crystalline Pt3Au on amorphous HfSiO4 / r2SCAN with HSE06 band edges (remark: a learned potential made the glass; doubtful) / hole barrier 3.257 eV
trigonal BaZnO2 (10-10)/tetragonal Bi2O2Se (101) heterointerface / r2SCAN+rVV10 with HSE06 band edges / valence offset (film less substrate) -0.75 eV
R-3 ZnGeO3(0001) on Fm-3m PbS(111) / r2SCAN+rVV10 / work of separation 0.54 J/m² / shortest distance across 2.33 Å / interface dipole 0.20 eV
cubic antiperovskite Ca3PN (110)/cubic AlP (110) / r2SCAN+rVV10 / work of separation 0.98 J/m² / shortest distance across 1.84 Å / interface dipole -2.41 eV
tetragonal HgCdTe2 (100) [zincblende (110)]/cubic SrTiO3 (110) heterointerface / r2SCAN+rVV10 with HSE06 band edges / valence offset (film less substrate) 2.41 eV / conduction offset (film less substrate) -0.50 eV
Im-3m Fe(110) on P3121 AlPO4(10-10) / r2SCAN+rVV10 / shortest distance across 2.01 Å
cubic ScAl3 (111)/hexagonal WS2 (0001) / r2SCAN+rVV10 (remark: this method failed a lab check: work of separation) / work of separation 0.34 J/m²
monoclinic Ta2Te3 (20-1) on a trigonal Pr2O2Se (0001) substrate / r2SCAN+rVV10 with HSE06 band edges (remark: this method failed a lab check: a barrier's change between two metals on one substrate; 4f levels left out) / electron barrier 2.78 eV / hole barrier 0.22 eV
Al0.0625Ga0.9375N/In0.25Al0.75N on GaN(10−10) / HSE06 with spin–orbit coupling / computed first layer's gap 3.323 eV
crystalline HfMoC2 gate electrode on a-HfSiO4, with 4.5 O/nm² at the interface / r2SCAN (remark: a learned potential made the glass) / work function of the parted electrode 4.859 eV
hexagonal LaZn5 (0001) on a cubic Li2S (111) substrate / r2SCAN+rVV10 with HSE06 band edges (remark: this method failed a lab check: a barrier's change between two metals on one substrate) / electron barrier 1.18 eV / hole barrier 3.14 eV
Pb in Au at 650 K / r2SCAN / free energy of segregation to grain boundaries -0.576 eV / segregation energy at the deepest site -0.729 eV / volume added per dissolved atom 10.129 Å³
junction between β-(Al0.375Ga0.625)2O3 and β-Al1.25In0.25Ga0.5O3 on β-(Al0.375Ga0.625)2O3(−201) / a dielectric-dependent hybrid with spin–orbit coupling (remark: this method failed a lab check: barrier for holes) / hole barrier from the first layer into the second -0.048 eV
crystalline AlMo gate electrode on a-ZrO2, with 4.5 O/nm² at the interface / r2SCAN (remark: a learned potential made the glass; this method failed its lab check) / effective work function 3.759 eV
rhombohedral perovskite CsGeI3 (11-20)/rhombohedral RbSmS2 (10-14) heterointerface / r2SCAN+rVV10 with HSE06 band edges (remark: 4f levels left out) / valence offset (film less substrate) 0.19 eV / conduction offset (film less substrate) -1.83 eV
B_Si at the A-type NiSi2/Si(111) interface, 1.95 × 10¹⁴ atoms per square centimeter / HSE06 (remark: the Fermi level reaches a band edge; a lone dopant may differ; an idealized interface; the same calculation in r2SCAN failed its lab check) / electron barrier 1.13 eV / hole barrier 0.02 eV